Computed values

Calculations on Zr3TaC2N2 (space group R-3m) with r2SCAN yield a density of states within about 0.2 eV of the Fermi energy of 0.289 states/eV per atom.
With LAK, we obtain for PtSe2O8 (space group C2/m) (on the lattice of PtS2O8) a calculated direct gap Eg,dir of 2.439 eV.